DFT results

* Mg2MnSe3 [Cm], neutral Mg vacancy, 30-atom cell, from the pure elements: BLYP (remark: not the ground state; doubtful: it includes the strain energy of another functional's geometry) formation energy 3.88 eV
* cubic TiSe2 (titanium diselenide) [No. 227], (001) slab, t_film = 7.5 Å: PET-MAD-S 1.6+D3(BJ) (machine-learned potential) surface energy 0.65 J/m²
* triclinic intermetallic Pt7Cu4 [No. 2], Cu_Pt^{0} (site 2 of 4), 33-atom supercell: PBEsol density of states within about 0.4 eV of the Fermi level 0.871 states/eV per atom
* monoclinic Rb2Si2Se5 [No. 15], V_Se^{0} (site 3 of 6), 36-atom supercell: B3PW91 calculated widest gap near the Fermi level 3.829 eV, calculated gap between filled and empty levels 3.829 eV
* V3Ru5 [Pbam], (100) surface, 13.0 Å film: vdW-DF-C09 density of states within about 0.2 eV of the Fermi level 0.708 states/eV per atom
* monoclinic intermetallic AuCu2NiSn2 [No. 12]: vdW-DF2 density of states within about 0.4 eV of the Fermi level 0.355 states/eV per atom
* trigonal lanthanum iridium cobalt oxide (LaIrCoO6) [No. 149], (11-20) slab, t_film = 5.0 Å: r2SCAN+rVV10 electron affinity 5.36 eV
* trigonal zirconium silicide (Zr10Si7) [No. 162]: SOGGA density of states within about 0.4 eV of the Fermi level 0.623 states/eV per atom